crystal; symmetry; case; functional; remark; result
ordered Si0.5Ge0.25Sn0.25; No. 44; -; MS-B86bl; -; density of states within about 0.4 eV of the Fermi energy 0.040 states/eV per atom
SrCuZn; No. 189; -; r2SCAN+D3(BJ); -; atomic volume 21.6 Å^3/atom
AgHg2InSe4; No. 121; -; PBEsol; -; "unit-cell parameter a 6.096 Å; lattice parameter c 12.08 Å"
SrYF5; No. 15; Br_F center (2-fold site), 1 in 20; HSE06; -; "computed widest DOS gap near the Fermi level EF 7.527 eV; computed energy of the lowest unoccupied state relative to the highest occupied state 7.527 eV"
Sn3Si4C3; Cm; neutral Si vacancy (next to 3 Si), 30-atom cell; r²SCAN; -; density of states within about 0.4 eV of the Fermi energy 0.212 states/eV per atom
ZnTe; F-43m; Ru substituting for Zn, 1 in 16; PBEsol; -; "total spin moment ms of the cell 2 Bohr magnetons; maximum local spin moment 1.109 Bohr magnetons"
K2Li2ThS4; No. 12; (010) surface plane, 6.2 Å film; r²SCAN; -; IP 3.16 eV
LaScZrPt2; No. 22; -; PET-OMat-S (machine-learned potential); -; "Voigt–Reuss–Hill shear modulus 23.38 GPa; E_VRH 65.13 GPa; polycrystalline Poisson's ratio ν (Hill average) 0.393; vL (polycrystal) 3.749 km s⁻¹; shear sound speed (polycrystalline) 1.576 km s⁻¹; Debye temperature ΘD from the average sound velocity 185.3 K"
tetragonal silver indium sulfide; -; Ta_Ag center, 1 in 10; r²SCAN; doubtful: the moment doesn't fit the electron count, so bands are partly filled on this k-mesh; "total spin moment ms of the cell 1.259 Bohr magnetons; maximum local spin moment 0.616 Bohr magnetons"
ScSbO4; No. 14; -; r²SCAN; -; harmonic mean of the directional hole effective masses 1.833 m_0
Zr3Ti5Co2Ag6; I4mm; -; EAM (force field); doubtful: it relaxed to a cell whose proportions differ from the given one's by over 8%; bulk modulus B 114 GPa
Cs2NaVI6; P-3m1; -; MS-PBEl; doubtful: the run may have ended in a false, metastable or unconverged electronic or spin state; "density of states within about 0.4 eV of the Fermi energy 0.345 states/eV per atom; spin polarization around the Fermi energy 90.35 %; maximum local spin moment 2.035 Bohr magnetons"
Fe2CoGaC; P2/m; S substituting for C, 1 in 6; HSE06; -; "density of states within about 0.4 eV of the Fermi energy 0.250 states/eV per atom; spin polarization around the Fermi energy -6.21 %; total spin moment ms of the cell 41.34 Bohr magnetons; maximum local spin moment 2.845 Bohr magnetons"
Li4ZnN2; No. 166; Li_Zn (q = 0) center, 28-atom cell, from the pure elements; MS1; doubtful: it includes the strain energy of another functional's geometry; formation energy E_f 1.31 eV
Cd4SSe3; C2/m; (010) surface, 5.9 Å film; r2SCAN+SOC; doubtful: it includes the strain energy of another functional's geometry; surface energy σ 0.76 J/m²
HfTiCu; No. 129; (100) surface plane, 7.6 Å film; PBEsol; -; surface energy σ 2.27 J/m²
Hf2NbWC4; P-1; Mo substituting for Nb, 1 in 4; BEEF-vdW; -; density of states within about 0.4 eV of the Fermi energy 0.301 states/eV per atom
Hf3Zr3GaSb2; No. 189; -; PBEsol; -; atomic volume 20.9 Å^3/atom
TiGeN2O; No. 9; Si_Ge center, 1 in 6; MACE-MPA-0 (machine-learned potential); -; substitutional energy -2.58 eV
Mg3ScZn8; No. 156; V_Zn (q = 0) center (site 3 of 4), 36-atom cell; PBEsol; -; density of states within about 0.4 eV of the Fermi energy 0.371 states/eV per atom
Ga2AlP2Sb; No. 44; (100) surface plane, 8.0 Å film; r²SCAN; -; electron affinity χ 4.03 eV
Ag4In; R-3m; -; LDA; doubtful; density of states within about 0.2 eV of the Fermi energy 0.316 states/eV per atom
ScAuZnAl; No. 216; (110) surface plane, 4.5 Å film; r²SCAN; -; density of states within about 0.2 eV of the Fermi energy 0.792 states/eV per atom
IrRh2In4; -; (10-11) slab, about 8 Å thick (on the ordered crystal's own axes), with Pb for the outermost In; PBEsol; -; WF 4.26 eV
Mg4NiAu2; No. 166; Au_Ni (q = 0) center, 28-atom cell; TASK; -; density of states within about 0.4 eV of the Fermi energy 0.297 states/eV per atom
Zr4PtIn3; No. 123; -; HSE06; -; atomic volume 20.9 Å^3/atom
IrNi5Zn4; No. 123; (101) surface plane, 5.2 Å film; MACE-MPA-0 (machine-learned potential); doubtful: the cells may differ in a second way, such as a distortion that only some of them made, so their differences needn't come from the stated change; surface energy σ 1.79 J/m²
NbNi; P4/mmm; (110) surface, 13.4 Å film; WC; -; density of states within about 0.2 eV of the Fermi energy 1.018 states/eV per atom
Zr3W3Al2C4; No. 164; V_Al (q = 0) center, 48-atom cell; r²SCAN; -; density of states within about 0.4 eV of the Fermi energy 0.380 states/eV per atom
β1-Cu3Al; Fm-3m; Ag substituting for Al, 1 in 8; PET-MAD-S 1.6 (machine-learned potential); -; substitutional energy 1.40 eV
Zr2PtNiGe4; No. 6; -; PBEsol; -; density of states within about 0.4 eV of the Fermi energy 0.463 states/eV per atom
Zr2Sn; No. 129; (100) surface plane, 8.1 Å film; r²SCAN; -; WF 3.77 eV